Calculated properties

Within the study of adsorption in HSE06+D4 (starting from r2SCAN's structures), the (11-20) surface of rhombohedral LaAlO3 in R-3c is found to have an energy of adsorption of hydrogen from D4-corrected HSE06 of 1.026 eV.

Within the study of adsorption in HSE06+D4 (starting from r2SCAN's structures), the orthorhombic La3Cu3In(130) surface in Cmcm is found to have an energy of adsorption of hydrogen from D4-corrected HSE06 of -1.03 eV, a CH3 adsorption energy (HSE06+D4) of -0.17 eV and a HSE06+D4 adsorption energy difference ΔE_H* − ΔE_CH3* of -0.86 eV.